4H-SiC [P63mc], Cl on C's site next to P on C's site, 4H polytype, charge -1, spin 1/2, on the hexagonal site of C and the quasi-cubic site of C, about C1 symmetry, nucleus: Si with 3 C at 1.83 to 1.84 Å and 1 Cl at 2.38 Å, with the most spin by PBEsol on HSE06 geometries (remark: probably depends on the cell's size; the isotropic part lacks core polarization) -> Fermi-contact hyperfine coupling a for silicon-29 -40.5 MHz, A_dip(²⁹Si) (A∥ = A_iso + 2A_dip) -27.0 MHz
diamond cubic silicon [No. 227], defect pair of substitutional sulfur and substitutional antimony (S_Si–Sb_Si), charge 0, spin 1/2, about C3v symmetry, nucleus: Si with 4 Si at 2.36 to 2.37 Å, 5.87 Å from the atom with the most spin, mean of 6 alike by HSE06 hybrid DFT (remark: the cell is far too small for this state; the isotropic part lacks core polarization) -> Fermi-contact hyperfine coupling a for silicon-29 -20.7 MHz, A_dip(²⁹Si) (A∥ = A_iso + 2A_dip) -0.46 MHz